Computed values

compound, symmetry, system, theory, result
GeO4Th, I4_1/amd, "-3% strain along [100], no Poisson relaxation", DFT (PBEsol), E_strained − E_unstrained 12.77 meV/atom; uniaxial stress (tension positive) -9.976 GPa
MnFeCoNi, Pmm2, -1.6% biaxial strain in the (001) plane, PET-OMat-S (machine-learned potential), E_strained − E_unstrained 6.439 meV/atom; average in-plane stress (σxx + σyy)/2 (tensile > 0) -6.350 GPa
Si7Sn3, R3m, (0001)-plane biaxial strain: +0.75%, DFT-LDA, E_strained − E_unstrained 1.322 meV/atom; average in-plane stress (σxx + σyy)/2 (tensile > 0) 1.242 GPa
InMgRuZr, P4mm, "+3% strain along [110], no Poisson relaxation", PET-MAD-S 1.6 (machine-learned potential), E_strained − E_unstrained 8.387 meV/atom; uniaxial stress (tension positive) 4.615 GPa
Pb3S2Se, I4/mmm, (001)-plane biaxial strain: +0.5%, PET-OMat-S (machine-learned potential), E_strained − E_unstrained 0.559 meV/atom; average in-plane stress (σxx + σyy)/2 (tensile > 0) 0.631 GPa
h-BN, -, (0001)-plane biaxial strain: +1.5%, GFN1-xTB (tight binding), E_strained − E_unstrained 13.36 meV/atom; average in-plane stress (σxx + σyy)/2 (tensile > 0) 15.03 GPa
Pb4Sn3Se7, R-3m, "+2% biaxial strain in the (0001) plane, other dimensions held", MACE-MPA-0 (machine-learned potential), E_strained − E_unstrained 6.893 meV/atom; average in-plane stress (σxx + σyy)/2 (tensile > 0) 1.822 GPa
LaO8ScTa2, Cm, (001)-plane biaxial strain: -0.75%, MACE-MPA-0+D3(BJ) (machine-learned potential), E_strained − E_unstrained 1.139 meV/atom; average in-plane stress (σxx + σyy)/2 (tensile > 0) -1.817 GPa